{"compound": "Mg₃MnO₄", "space_group": "C2/m", "method": "DFT (PBEsol)", "computed max. energy gap near EF [eV]": 1.486, "computed HOMO-LUMO gap [eV]": 1.486}
{"compound": "zinc blende Sn₀.₅Ge₀.₅", "method": "r2SCAN meta-GGA", "near-Fermi-level density of states (DOS, window half-width ≈ 0.4 eV) [states/eV per atom]": 0.034}
{"compound": "Ta₂WCo₉", "space_group": "R3m", "method": "RPBE", "remark": "doubtful: it includes the strain energy of another functional's geometry", "formation energy per atom [eV atom⁻¹]": -0.11}
{"compound": "W₂Ta", "space_group": "P-3m1", "system": "(10-10)-oriented surface, 11.8 Å film", "method": "WC", "near-Fermi-level density of states (DOS, window half-width ≈ 0.2 eV) [states/eV per atom]": 0.678}